Computed values

Crystal & Case & Theory & Remark & Result \\
\hline
hydrogenated amorphous silicon carbonitride (SiCN:H) with 21% H (modelled as Si46N32C26H28) & reaction Si-H + HCl → Si-Cl + H2 of one molecule with one Si-H bond, at one 1.49 Å bond picked for a low transition state, with the attacked Si bonded to 1 H and 3 C, and the leaving H to 1 Si, at the transition state & r2SCAN+rVV10 & the glass is a bond-switching model & Bader atomic charge Q of the attacked silicon centre 2.68 e; Bader effective charge of the departing H atom -0.32 e; q_Bader(Cl of the molecule) -0.68 e; partial charge (Bader) on the transferred H 0.20 e \\
amorphous SiO2 of ordinary density, built by bond switching & reaction Si-O + H2 → Si-H + H-O of one molecule with one Si-O bond, at one 1.62 Å bond picked for a low transition state, with the attacked Si bonded to 4 O, and the leaving O to 2 Si at an angle of 122° to the bond, before the molecule comes & r2SCAN+rVV10 & the glass is a bond-switching model & Bader atomic charge Q of the attacked silicon centre 3.26 e; Bader effective charge of the departing O atom -1.61 e \\
amorphous Si:H at 10 at.% H concentration (cell composition H₁₂Si₁₀₈) & reaction Si-Si + HCl → Si-Cl + H-Si of one molecule with one Si-Si bond, at one 2.33 Å bond picked for a low transition state, with the attacked Si bonded to 4 Si, and the leaving Si to 4 Si at angles of 89°, 111° and 134° to the bond, at the transition state & r2SCAN+rVV10 & a learned potential made the glass; other bonds change too & Bader atomic charge Q of the attacked silicon centre 0.28 e; Bader effective charge of the departing Si atom 0.28 e; q_Bader(Cl of the molecule) -0.64 e; partial charge (Bader) on the transferred H -0.60 e \\